Simulation summary

- bare non-crystalline InGaZnO<sub>4</sub>, surface O atom (bonded to Ga and In, and to Cl of the adsorbate; 0.1 Å above the adsorbate-free surface's top heavy atom) beside reacted ClF3 (split into ClF2 (on In and O) and F (on Zn)), θ = 0.86 nm⁻²: HSE06 ΔSCF on r2SCAN+rVV10 geometries (remark: its lab check passed, but had no case like this; one small patch, and a learned potential made the glass; other products may be lower; less sure, as electrons probably drifted into a level that the hole pulls down) O 1s BE (vs. E<sub>vac</sub> of the adsorbate-free surface, one-point calibration to experiment) 540.09 eV, O 1s BE shift from the substrate signal 4.04 eV